[r²SCAN+rVV10] tetragonal PO2Br (No. 76): net spin moment = 0.00 μB per atom
[r²SCAN+rVV10] triclinic CsAuCl3 (No. 2): net spin moment = 0.00 μB per atom
[DFT (r2SCAN)] triclinic lithium orthoborate (Li3BO3) (No. 2): net spin moment = 0.00 μB per atom
[DFT (r2SCAN)] monoclinic Co2F7 (No. 8): net spin moment = 0.11 μB per atom
[hybrid DFT (HSE06)] rhombohedral KPd2S3 (No. 166): net spin moment = 0.00 μB per atom
[DFT (r2SCAN)] cubic Ba2EuAsO6 (No. 225): net spin moment = 0.60 μB per atom
[DFT (r2SCAN)] orthorhombic Ce2Pt (No. 62): net spin moment = 0.78 μB per atom
[DFT (r2SCAN)] tetragonal PdTl2 (No. 140): net spin moment = 0.00 μB per atom
[DFT (r2SCAN)] monoclinic ordered Hf0.4Zr0.6O2 (No. 12): net spin moment = 0.00 μB per atom
[DFT (r2SCAN)] monoclinic LuMn5Bi6 (No. 12): net spin moment = 1.66 μB per atom
[DFT (r2SCAN)] Mn3FeIr6 (P4/mmm): net spin moment = 0.30 μB per atom
[DFT (r2SCAN)] tetragonal Ac2NiCoO6 (No. 123): net spin moment = 0.29 μB per atom
[DFT (r2SCAN)] NaAgSe (P63mc): net spin moment = 0.00 μB per atom
[DFT (r2SCAN)] orthorhombic TiVO4 (No. 31) (remark: the magnetic order is undecided): net spin moment = 0.17 μB per atom
[r²SCAN+U] usovite-type Ba2CaCuFe2F14 (remark: the magnetic order is undecided): net spin moment = 0.00 μB per atom
[rev-vdW-DF2] orthorhombic K2NaGaP2 (No. 72): net spin moment = 0.00 μB per atom